First-principles data

formula & symmetry & case & theory & remark & ¹¹B Fermi contact term A$_{iso}$ [MHz] & b(¹¹B) (A∥ = a + 2b) [MHz] \\
\hline
BN & F$\bar{4}$3m, #216 & N$_{\mathrm{B}}$, charge +1, spin 1/2, about C3v symmetry, nucleus: B with 4 N at 1.54 to 1.57 Å, 4.22 Å from the atom with the most spin, mean of 3 alike & r2SCAN on HSE06 geometries & in a test radical the isotropic part was over 25% off the all-electron value & 6.51 & 0.93 \\